Calculated properties

At the r2SCAN molecular dynamics level, the recoil ejection of TiO2 from the surface of TiN(100), N→O substituted (5.6 nm⁻²), from the bare surface (kick along the outward normal to the group TiO2 as a whole with ligands that it shared with its neighbours, which has 3 Ti-N and 8 O-Ti bonds to the surface and whose Ti lies 0.27 Å below the highest atom, 0.71 nm² cell at 0 K, one trajectory after a recoil of 17.42 eV) shows a highest force resisting detachment of TiO₂ from the surface of 6.39 eV/Å, an increase in TiO₂ height at maximum force F_max of 1.55 Å, a TiO₂ exit angle relative to the normal as it clears the surface of 8 deg, a tangential translational energy of the TiO₂ fragment as it breaks free of the surface of 0.03 eV, a ro-vibrational KE of TiO₂ upon detachment from the surface of 2.46 eV and a slab kinetic energy as TiO₂ clears the surface of 0.83 eV.
At the rev-vdW-DF2 level, bond cleavage in SiHCl₃* forming SiHCl₂* + Cl* on Si-terminated tetragonal WSi₂(112) after preadsorption of 8.0 Cl atoms nm⁻² (1.24 nm² cell) (remark: this method missed its lab check on clean surfaces' barriers; the surface itself rearranges; the layer rearranges into a lower form than its reference; the layer has a lower arrangement that the search missed; counts from the reactant's rearranged layer; the top may be too high, as its layer is in a higher form than the reactant's; may include a further rebuilding of the surface) shows an energy barrier for the surface reaction from the adsorbed initial state of 3.68 eV.
At the LAK on r2SCAN geometries level, an O atom (bonded to 1 In, 1 Ga and 1 Zn; 3.55 Å from the defect) at interstitial H (charge -1; as a hydroxyl; nearest metals In at 2.6 Å, In at 2.7 Å, In at 2.7 Å, In at 2.7 Å and In at 2.7 Å) in amorphous In-Ga-Zn oxide (In:Ga:Zn = 4:1:1) (remark: such values missed their lab check; a learned potential made the glass; the structure isn't a minimum in HSE06; it may ionize in a larger cell; metals trap two of the electrons, and in HSE06 such forms are almost never as stable as charge +1) shows a ¹⁷O quadrupole coupling C_Q (eQV_zz/h) of 3.90 MHz.
At the r2SCAN+rVV10 level, a H adatom on Nb(110) (remark: this method missed its lab check on barriers) shows a lowest-barrier direction's hop activation energy of 0.299 eV.
According to LAK on r2SCAN geometries, a Zn atom (bonded to 4 O; 3.52 Å from the defect) at an O vacancy (charge 0; the missing O was bonded to 4 In; nearest metals In at 1.9 Å, In at 2.3 Å, In at 2.6 Å, In at 2.6 Å and In at 2.8 Å) in amorphous oxide with a metal composition of In:Ga:Zn = 3:1:1 (remark: such values missed their lab check; a learned potential made the glass; it may ionize in a larger cell; the sign means little, as η is near 1) has an electric quadrupole interaction constant C_Q(⁶⁷Zn) of 14.1 MHz.
According to PBEsol, the band of the symmetric N-C stretch of CH3 bonded to N (one mode per cell) at the reacting site after the step SiMe3(NMe2) → SiMe3* + NMe2* on W(110), with half a layer of O in threefold hollows (2×1) (1.1 nm² cell) (remark: such values missed their lab check in r2SCAN+rVV10; the product may have lower forms) has a harmonic wavenumber of 917 cm-1.
At the PBEsol + non-self-consistent spin-orbit coupling on rescaled r2SCAN geometries level, a free-standing 1.22 nm thick (100) film of AlPt (space group P2₁3) (10 atomic layers, both faces Al/Pt-terminated and cut 0.92 Å above the next Al/Pt layer, with 4.2 N atoms/nm² adsorbed in an ordered layer on the top face, 300 K, current along the less conductive in-plane <100> axis) (remark: not checked against measurements) shows a ballistic conductance per unit width at E − EF = -0.2 eV of 3.34 G₀/nm, a ballistic conductance per unit width at E − EF = -0.1 eV of 3.19 G₀/nm, a ballistic conductance per unit width at E − EF = +0.1 eV of 3.23 G₀/nm and a ballistic conductance per unit width at E − EF = +0.2 eV of 3.69 G₀/nm.
At the PBE0-D3(BJ)/SMD//B3LYP-D4 level, the Si-C bond of SiF₃-C₂H₅ cleaved by water in aqueous solution (a cluster model of an as-made or plasma-treated low-k film) (3 further explicit waters, in pure water, associative path) (remark: this method missed its lab check; in ωB97M-V/SMD it lies below a neighboring minimum, so is no barrier from that side) shows a Gibbs free energy of the first transition state (Si-O bond formation) relative to the separated reactants at 25 °C of 37.3 kJ/mol.
According to RPBE//rev-vdW-DF2, the reaction CH3* → CH2* + H* on Al-terminated Al3Ti(110) precovered with 8.6 CH3 per nm² (1.4 nm² cell) (remark: the layer has a lower arrangement that the search missed; the surface itself rearranges; the layer rearranges into a lower form than its reference; the layer is metastable; only an estimate, as no saddle converged) has a TS energy shift, covered minus clean surface, gas-referenced of 1.27 eV.
According to HSE06 + one-dimensional multiphonon theory, N_{O}–Hᵢ in bixbyite In₂O₃ (net spin 1 μB at charge +3 and 0 μB at charge +2, in a metastable form at charge +3) (remark: it has rearranged away from the named sites; one charge is never the lowest (negative U); the pair isn't bound at some charges; one vibration describes it poorly; other routes probably dominate; depends on where the coupling is taken; such values missed their lab check badly, and real capture can be far faster) has an electron capture cross section by direct multiphonon emission at 300 K for the defect in charge state +3 of 5.1e-16 cm², an electron capture cross section by direct multiphonon emission at 150 K for the defect in charge state +3 of 3.7e-16 cm², an electron capture cross section by direct multiphonon emission at 450 K for the defect in charge state +3 of 6.3e-16 cm², an electron trapping coefficient at 300 K via direct multiphonon emission, trap charge state +3 prior to capture of 1.3e-08 cm³/s and an Eσ for electron capture near 300 K, initial charge state q = +3 of 0.02 eV.
According to r2SCAN+rVV10, a vacancy on the O sublattice at the 180° ferroelectric domain wall on (010) in polar orthorhombic (Pca2₁) HfO₂ (with the tetragonal pattern kept and the polar layers in register, at -2% biaxial strain across the polar axis, charge +2, defect at (0.25, 0.75, 0.25) of the non-polar parent's cell, 3-fold O site, one defect per 52 Å² of wall) (remark: not checked against measurements; the two domains differ here, though by symmetry they shouldn't; the periodic cell distorts the wall's potential step; uncorrected for its images' field, which can attract the wall) has an absolute energy difference between the two domains of 0.041 eV.
At the transition-state theory on CCSD(T)//PBE0-D3(BJ) level, the gas-phase reaction TiEt4 + H2S → TiEt3(SH) + C2H6 (remark: not checked against measurements; the barrier from the reactants' complex may be much higher) shows a common logarithm of the pseudo-unimolecular rate constant in s⁻¹ at 200 °C with the co-reactant at 100 Pa of -2.0 and a common logarithm of the pseudo-unimolecular rate constant in s⁻¹ at 300 °C with the co-reactant at 100 Pa of -1.4.
At the B3LYP-D4/C-PCM level, peroxyacetic acid/HF oxidation of the Ge-Ge bond in GeH(GeH₃)(OH)-GeH₃, a cluster model of germanium, in water (3 further explicit waters, etchant at 1 mol/L, its parts already together, multistep oxidation) (remark: this method missed its lab check; B3LYP-D4 and ωB97M-V disagree, so the saddle may be misplaced; ωB97M-V's barriers for Ge and SiGe are far above those from measured etch rates) shows an increase in Gibbs energy at 25 °C across the pair of points setting the barrier in ωB97M-V of 75.6 kJ/mol.
According to r2SCAN with a full core hole, an O atom (neighbours Zn at 2.02 Å (which has 4 O), Zn at 2.02 Å (4 O), Zn at 2.05 Å (4 O), In at 2.15 Å (5 O); 1.66 Å from the defect) at an O vacancy (charge +2; the missing O was bonded to 1 In and 3 Zn; nearest metals Zn at 1.8 Å, In at 2.5 Å, Zn at 2.5 Å, Zn at 2.6 Å and In at 3.3 Å) in non-crystalline In-Zn oxide of metal composition In:Zn = 1:2 (1 eV broadening, energy scale calibrated to ZnO's measured peak) (remark: not checked against measurements; a learned potential made the glass; includes a lasting rearrangement of the glass) has a cross section at the 1st of 3 maxima in the O K-edge NEXAFS spectrum of 0.87 Mb, a maximum cross-section σ_max of O K-edge absorption peak 2 of 3 of 0.85 Mb and an oxygen K-edge X-ray absorption cross section at peak 3 of 3 of 0.41 Mb.
According to r2SCAN ΔSCF on HSE06 geometries, a Zn atom (bonded to 3 O at 1.86 to 1.91 Å; 3.0 Å from the defect's centre; 1.6 Å into the amorphous InGaZn4O7 from the interface) at an O vacancy with added S (charge +6; 0.9 Å into the amorphous Al2O3 from the interface) in a stack of a-Al₂O₃ on a-InGaZn₄O₇ (remark: atoms' shifts narrowly missed their lab check; one small model of the interface; includes a wider rearrangement of the stack; an unsure alignment; atoms move off their sites; the passivant doesn't stay bonded at the defect) has a Zn 2p core-level shift with respect to the mean binding energy in the interior of a-InGaZn₄O₇ without the defect of 1.65 eV.
At the HSE06 level, Ca_{La}–Hᵢ in rhombohedral AlLaO₃ (space group R3̄c) (in its lowest form at each charge) (remark: rough, as the host's stress is far from linear; not checked against measurements) shows a change in defect formation energy at -1.5% volumetric strain under hydrostatic deformation, charge state 0 of 20 meV, a change in defect formation energy at +1.5% volumetric strain under hydrostatic deformation, charge state 0 of -23 meV, a change in defect formation energy at +2% biaxial strain in the (001) plane for charge state 0 of -92 meV and a ΔE_form (+1% strain, uniaxial stress ∥ [100], q = 0, most stable orientation) of -2 meV.